DFT results

With transition-state theory on optB88-vdW//r²SCAN+rVV10 (no better than guessing on published processes), we obtain for the initial uptake of (ethylcyclopentadienyl)(pyrrolyl)ruthenium with no inhibitor on clean Ru(0001) versus hydroxylated monoclinic ZrO₂(1̄11) with bridging OH at 4.5 per nm² (precursor supplied at 10 Pa) (remark: r2SCAN+rVV10 missed its lab check on sticking probabilities; first steps on ideal surfaces, not a film's selectivity; this approach missed its lab check on selectivity; uptake on Ru(0001) may be too high; uptake on ZrO2 is rough) a log10 of the uptake rate on Ru(0001) over that on ZrO2 (150 °C) of 0.0 and a log10 of the uptake rate on Ru(0001) over that on ZrO2 (350 °C) of 3.0.